Task: estimate the r2SCAN meta-GGA result for MnCr (Pm-3m, #221).
Answer: density ρ 6.30 g/cm³, energy above the convex hull of competing phases 23 meV/atom, E<sub>coh</sub> per atom 3.34 eV atom⁻¹ and density of states at the Fermi level 0.66 per eV per atom

Q: What does r2SCAN meta-GGA give for SnGaHf<sub>2</sub>B<sub>2</sub> (Imm2, #44)?
A: The density ρ is 10.07 g/cm³, the energy above the convex hull of competing phases is 71 meV/atom, the E<sub>coh</sub> per atom is 5.87 eV atom⁻¹ and the density of states at the Fermi level is 0.22 per eV per atom.

Q: What does r2SCAN meta-GGA give for Ni<sub>9</sub>Pa<sub>2</sub>P (Immm, #71)?
A: The density ρ is 10.85 g/cm³, the energy above the convex hull of competing phases is -6 meV/atom, the E<sub>coh</sub> per atom is 5.33 eV atom⁻¹ and the density of states at the Fermi level is 0.55 per eV per atom.

Task: estimate the r2SCAN meta-GGA result for LuYAl2O6 (Ibca).
Answer: density ρ 5.99 g/cm³, energy above the convex hull of competing phases 37 meV/atom and E<sub>coh</sub> per atom 6.84 eV atom⁻¹

Q: What does r²SCAN+rVV10 give for Ga<sub>16</sub>PtNi<sub>7</sub>S<sub>32</sub> (Cm, #8)?
A: The density ρ is 4.18 g/cm³, the energy above the convex hull of competing phases is 41 meV/atom and the E<sub>coh</sub> per atom is 4.05 eV atom⁻¹.

Task: estimate the r2SCAN meta-GGA result for La5RuS4 (I4/m).
Answer: density ρ 5.88 g/cm³, E<sub>coh</sub> per atom 5.74 eV atom⁻¹ and density of states at the Fermi level 1.03 per eV per atom

Q: What does r2SCAN meta-GGA give for Ba4Sc2Hf2O11 (P4/mmm)?
A: The density ρ is 6.78 g/cm³, the energy above the convex hull of competing phases is 23 meV/atom and the E<sub>coh</sub> per atom is 6.70 eV atom⁻¹.

Task: estimate the r2SCAN meta-GGA result for Zr<sub>11</sub>C<sub>8</sub> (C2/m, #12).
Answer: density ρ 5.87 g/cm³, energy above the convex hull of competing phases 120 meV/atom, E<sub>coh</sub> per atom 7.30 eV atom⁻¹ and density of states at the Fermi level 0.23 per eV per atom

Q: What does r²SCAN+rVV10 give for Sn<sub>2</sub>Ti<sub>5</sub>B<sub>8</sub> (P-3m1, #164)?
A: The density ρ is 5.70 g/cm³, the energy above the convex hull of competing phases is 57 meV/atom, the E<sub>coh</sub> per atom is 6.37 eV atom⁻¹ and the density of states at the Fermi level is 0.20 per eV per atom.

Q: What does r2SCAN meta-GGA give for rorisite (CaClF) (P4/nmm)?
A: The density ρ is 3.06 g/cm³, the energy above the convex hull of competing phases is -28 meV/atom and the E<sub>coh</sub> per atom is 4.94 eV atom⁻¹.

Q: What does DFT (PBEsol) give for Li3VO4 (Pmn21)?
A: The density ρ is 2.69 g/cm³ and the energy above the convex hull of competing phases is -140 meV/atom.

Task: estimate the r2SCAN meta-GGA result for triclinic Na7Pr16CuGeRu7O48 (P-1).
Answer: density ρ 6.48 g/cm³ and energy above the convex hull of competing phases 24 meV/atom

Q: What does r2SCAN meta-GGA give for Cu<sub>3</sub>TaTe<sub>4</sub> (copper tantalum telluride) (P-43m, #215)?
A: The density ρ is 6.91 g/cm³, the energy above the convex hull of competing phases is -91 meV/atom and the E<sub>coh</sub> per atom is 3.92 eV atom⁻¹.

Task: estimate the r2SCAN meta-GGA result for CuYOTe (P4/nmm, #129).
Answer: density ρ 6.60 g/cm³, energy above the convex hull of competing phases 42 meV/atom and E<sub>coh</sub> per atom 5.30 eV atom⁻¹

Task: estimate the r²SCAN+rVV10 result for WKTe<sub>2</sub> (P-1, #2).
Answer: density ρ 7.40 g/cm³, energy above the convex hull of competing phases 261 meV/atom and E<sub>coh</sub> per atom 3.90 eV atom⁻¹

Task: estimate the r²SCAN+rVV10 result for ZrHf<sub>2</sub>Ge<sub>3</sub>Sb<sub>2</sub>Te (P4/nmm, #129).
Answer: density ρ 9.02 g/cm³, energy above the convex hull of competing phases 1 meV/atom, E<sub>coh</sub> per atom 5.08 eV atom⁻¹ and density of states at the Fermi level 0.25 per eV per atom

Task: estimate the DFT (PBEsol) result for Ni<sub>3</sub>CsGe<sub>2</sub>Si<sub>2</sub> (R-3m, #166).
Answer: density ρ 5.60 g/cm³, energy above the convex hull of competing phases 110 meV/atom and density of states at the Fermi level 0.37 per eV per atom

Task: estimate the r²SCAN+rVV10 result for PtBaSb (P-6m2, #187).
Answer: density ρ 8.57 g/cm³, energy above the convex hull of competing phases -52 meV/atom, E<sub>coh</sub> per atom 4.79 eV atom⁻¹ and density of states at the Fermi level 0.60 per eV per atom

Task: estimate the r²SCAN+rVV10 result for MgZnBeTe3 (Cc).
Answer: density ρ 4.81 g/cm³, energy above the convex hull of competing phases 25 meV/atom and E<sub>coh</sub> per atom 3.13 eV atom⁻¹

Q: What does r2SCAN meta-GGA give for Sc<sub>2</sub>ZnSe<sub>4</sub> (P6<sub>3</sub>mc, #186)?
A: The density ρ is 4.70 g/cm³, the energy above the convex hull of competing phases is 24 meV/atom and the E<sub>coh</sub> per atom is 4.43 eV atom⁻¹.

Task: estimate the r²SCAN+rVV10 result for AlLiP<sub>2</sub>S<sub>6</sub> (C2, #5).
Answer: density ρ 2.44 g/cm³, energy above the convex hull of competing phases -26 meV/atom and E<sub>coh</sub> per atom 3.86 eV atom⁻¹

Task: estimate the r2SCAN meta-GGA result for Al<sub>9</sub>Co<sub>2</sub>K (P6/mmm, #191).
Answer: density ρ 3.16 g/cm³, energy above the convex hull of competing phases -32 meV/atom, E<sub>coh</sub> per atom 3.84 eV atom⁻¹ and density of states at the Fermi level 0.26 per eV per atom

Task: estimate the r²SCAN+U+rVV10 result for V<sub>2</sub>BF<sub>10</sub> (P1, #1).
Answer: density ρ 2.90 g/cm³ and energy above the convex hull of competing phases 65 meV/atom

Q: What does DFT (PBEsol) give for Pd<sub>2</sub>Zr<sub>3</sub>N<sub>2</sub> (R-3m, #166)?
A: The density ρ is 8.48 g/cm³, the energy above the convex hull of competing phases is 241 meV/atom and the density of states at the Fermi level is 0.84 per eV per atom.

Task: estimate the r2SCAN meta-GGA result for RuHf<sub>6</sub>Sc<sub>4</sub>C<sub>8</sub> (P2/m, #10).
Answer: density ρ 8.95 g/cm³, energy above the convex hull of competing phases 76 meV/atom, E<sub>coh</sub> per atom 7.26 eV atom⁻¹ and density of states at the Fermi level 0.23 per eV per atom

Experiment gives K2ZrO3 (Pnma) a density of 3.3 g/cm³ (single crystal, X-ray density, X-ray diffraction).
Q: What does r2SCAN meta-GGA give for K2ZrO3 (Pnma)?
A: The density ρ is 3.38 g/cm³, the energy above the convex hull of competing phases is -27 meV/atom and the E<sub>coh</sub> per atom is 5.34 eV atom⁻¹.

Task: estimate the r²SCAN+rVV10 result for Bi<sub>3</sub>Y<sub>4</sub>CsTe<sub>2</sub> (R-3m, #166).
Answer: density ρ 6.66 g/cm³, energy above the convex hull of competing phases 6 meV/atom, E<sub>coh</sub> per atom 4.43 eV atom⁻¹ and density of states at the Fermi level 0.08 per eV per atom

Q: What does r2SCAN meta-GGA give for Zr<sub>6</sub>Y<sub>2</sub>P<sub>9</sub> (P-31m, #162)?
A: The density ρ is 4.74 g/cm³, the energy above the convex hull of competing phases is 60 meV/atom, the E<sub>coh</sub> per atom is 5.77 eV atom⁻¹ and the density of states at the Fermi level is 0.30 per eV per atom.

Task: estimate the r2SCAN meta-GGA result for YBiSc2(BO3)4 (P1).
Answer: density ρ 4.51 g/cm³ and E<sub>coh</sub> per atom 6.62 eV atom⁻¹

Q: What does r2SCAN meta-GGA give for AlLiSi<sub>2</sub>As<sub>4</sub> (Pna2<sub>1</sub>, #33)?
A: The density ρ is 3.72 g/cm³ and the E<sub>coh</sub> per atom is 3.61 eV atom⁻¹.

Q: What does HSE06 hybrid DFT give for Mn<sub>16</sub>ZnSr<sub>7</sub>F<sub>48</sub> (P3, #143)?
A: The density ρ is 3.79 g/cm³ and the energy above the convex hull of competing phases is 29 meV/atom.

Task: estimate the r2SCAN meta-GGA result for X1-lanthanum oxyorthosilicate.
Answer: density ρ 5.46 g/cm³, energy above the convex hull of competing phases -35 meV/atom and E<sub>coh</sub> per atom 6.95 eV atom⁻¹